Computed values

La3CuN3 (space group P4/mmm), neutral N vacancy by r²SCAN => change in total cell magnetization due to one vacancy 0.00 μ_B
K5BaNbAs4 (space group Cc) by r²SCAN => E_f -0.82 eV per atom
AuO (space group C2/m), helium interstitial (He_i) by r²SCAN => total magnetic moment of the cell with one extra He atom relative to the pristine cell 0.00 μ_B
LiLa3Ge3 (space group Cmcm) by r²SCAN => E_f -0.81 eV per atom